## TiRuRh₂ (space group P4/mmm)
MACE-MPA-0 (machine-learned potential) results
Hill-averaged shear modulus G_H: 105.9 GPa
polycrystalline Young's modulus (Hill): 275.0 GPa
second-order elastic constant C11: 315.6 GPa
second-order elastic constant C12: 186.9 GPa
second-order elastic constant C13: 174.7 GPa
second-order elastic constant C33: 343.7 GPa